lanthanum bismuth telluride (La3Bi2Te) in P-3m1, neutral Bi_Te, 24-atom cell | r²SCAN | mean outward shift of the defect site's first shell of neighbours: -0.010 Å | largest shift of a host atom: 0.013 Å
PtIBrCl in C2 | GGA-PBEsol | energy of mixing from PtI2Br and PtBrCl2 in the C2/c structure: 5.692 meV/atom
Al2Ge2O7 in P21/m, neutral Al_Ge (site 1 of 2), 44-atom cell | r²SCAN+rVV10 | net spin moment of the cell: 1 μB | largest spin moment on one atom: 0.428 μB
Cr3MnGa2 intermetallic in P4mm, Al_Ga (next to 6 Cr, 4 Ga and 4 Mn), 1 in 8 | r²SCAN | lattice constant a: 2.908 Å | lattice constant c: 8.535 Å | mean distance from the doped site to its 14 nearest neighbours: 2.688 Å | change in volume per atom: 0.015 %